Simulation summary

compound & space group & case & method & remark & result \\
\hline
triclinic Si₄O₇N & P1 & intermediate pair configuration & PBE+D3(BJ) & - & M_tot per cell 2 Bohr magnetons; largest single-site spin moment (m_max) 0.914 Bohr magnetons \\
tetragonal ordered In₀.₅Al₀.₅Sb & P4̄m2 & neutral missing In atom, periodic cell with 32 atoms & GGA-PBEsol & doubtful & M_tot per cell 0.353 Bohr magnetons; largest single-site spin moment (m_max) 0.022 Bohr magnetons \\
BiSb₃Se₂Te₄ & - & neutral antisite Sb on the Se sublattice (next to 1 Bi and 5 Sb) in a sheet, periodic cell with 20 atoms & r²SCAN & doubtful & M_tot per cell 0.333 Bohr magnetons; largest single-site spin moment (m_max) 0.046 Bohr magnetons \\
tetragonal MgO & I4/mmm & neutral missing Mg atom, 32-atom supercell at -1.2% (001) epitaxial strain & GGA-PBE & doubtful & M_tot per cell 1.909 Bohr magnetons \\
trigonal Hf₂ZrSSe₅ & P3m1 & Nb at the Hf position (site 1 of 2), 1 out of 14 & r2SCAN+rVV10 & - & M_tot per cell 1 Bohr magnetons; largest single-site spin moment (m_max) 0.501 Bohr magnetons \\
chalcopyrite MgSiAs₂ & I4̄2d & Ge at the As position, 1 out of 16 & r²SCAN & - & M_tot per cell 0.998 Bohr magnetons; largest single-site spin moment (m_max) 0.275 Bohr magnetons \\
trigonal Ga₂AlP₂As & P3m1 & neutral missing P atom (next to 1 Al and 3 Ga), periodic cell with 24 atoms & GGA-PBEsol & doubtful: the moment doesn't fit the electron count, so bands are partly filled on this k-mesh & M_tot per cell 0.554 Bohr magnetons; largest single-site spin moment (m_max) 0.048 Bohr magnetons \\
In4Te2SeS & P3m1 & P substituting for Se, 1 in 4 & LDA & doubtful & M_tot per cell 0.202 Bohr magnetons; largest single-site spin moment (m_max) 0.034 Bohr magnetons \\
trigonal HgZnSSe & P3m1 & Cu at the Zn position, 1 out of 9 & r²SCAN & doubtful & M_tot per cell 0.500 Bohr magnetons; largest single-site spin moment (m_max) 0.153 Bohr magnetons \\
rhombohedral ordered Sc₀.₅Al₀.₅N & R3̄m & neutral missing Sc atom, periodic cell with 28 atoms & mBJ & - & M_tot per cell 2.926 Bohr magnetons; largest single-site spin moment (m_max) 0.341 Bohr magnetons \\
ZnGeO₃ ilmenite & - & Ga at the Ge position, 1 out of 8 & GGA-PBE & doubtful & M_tot per cell 1 Bohr magnetons \\
monoclinic MgHfTa₂O₈ & P2 & neutral missing Ta atom (site 1 of 2), periodic cell with 24 atoms & GGA-PBEsol & - & M_tot per cell 5 Bohr magnetons; largest single-site spin moment (m_max) 0.902 Bohr magnetons \\
In2AlPAs2 & Cm & neutral Al-on-P antisite, 36-atom cell & PBE0 & doubtful & M_tot per cell 2 Bohr magnetons \\
triclinic ordered AlP₀.₂As₀.₈ & P1 & neutral native As interstitial, periodic cell with 30 atoms & GGA-PBE & - & M_tot per cell 1 Bohr magnetons; largest single-site spin moment (m_max) 0.220 Bohr magnetons \\
Ba2CoWO6 & Fm-3m & Cu substituting for Co, 1 in 4 & GGA-PBEsol & - & M_tot per cell 9.263 Bohr magnetons; largest single-site spin moment (m_max) 2.627 Bohr magnetons \\
orthorhombic SnGe₃Si₂N₈ & Imm2 & B at the Si position, 1 out of 4 & PW91 & - & M_tot per cell 0.998 Bohr magnetons \\